According to rev-vdW-DF2, TaSnTe4 [P-6m2] (+1.5% [11-20]/[0001] shear strain) has a calculated band-gap energy of 0.00 eV.